* 4H-SiC (P63mc), Ti on Si's site next to interstitial N, 4H polytype, charge +2, spin 1/2, on the quasi-cubic site of Si, about Cs symmetry, nucleus: Si with 4 C at 1.84 to 1.90 Å, 2.69 Å from the atom with the most spin, mean of 2 alike: PBEsol on HSE06 geometries Voronoi spin population of the atom 0.058 electrons
* monoclinic HfO2 (P21/c), F_O–Sr_Hf center, charge 0, spin 1/2, on the O site with 3 Hf at a mean 2.08 Å, about C1 symmetry, nucleus: Hf with 7 O at 2.02 to 2.43 Å, 2.03 Å from the atom with the most spin: PBEsol on HSE06 geometries (remark: this charge is never the stable one) Voronoi spin population of the atom -0.010 electrons